{"formula": "RuAl(110)-supported Au_2 cluster (bare support)", "case": "lowest-energy 3D or upright configuration", "xc": "PBEsol", "shortest Au-Au distance in the cluster [angstrom]": 2.50, "shortest interatomic distance to Ru in the surface [angstrom]": 2.60, "net Bader charge of the cluster [e]": -0.61, "ms of the cluster (Hirshfeld, net) [μ_B]": 0.0, "cluster/support interaction energy with the isolated cluster kept at its adsorbed geometry (positive for attraction) [eV]": 3.13}
{"formula": "cluster of 2 gold atoms on a silanized, (101)-oriented α-cristobalite SiO₂ substrate with 2.4 trimethylsilyloxy and 2.4 OH groups per square nanometre", "case": "most stable isomer lying flat on the surface", "xc": "r²SCAN+rVV10", "remark": "may include a change of the surface itself; an atom lies within the surface", "shortest Au-Au distance in the cluster [angstrom]": 2.48, "shortest interatomic distance to H in the surface [angstrom]": 2.12, "net Bader charge of the cluster [e]": -0.06, "ms of the cluster (Hirshfeld, net) [μ_B]": 0.0, "cluster/support interaction energy with the isolated cluster kept at its adsorbed geometry (positive for attraction) [eV]": 1.80}